DFT results

ZnInGaO4 (space group R3m), Pb on Ga's site, ordered model, charge +1 | HSE06 (remark: its small supercell probably lowers the symmetry) | d_Pb–O (4 nearest O): 2.07 Å | Pb–O stretching force constant for the 4 nearest O neighbors: 12.5 eV/Å² | distance between Pb and its 5th closest O neighbour: 2.08 Å | k$_{stretch}$(Pb–O) for the 5th nearest O: 12.0 eV/Å²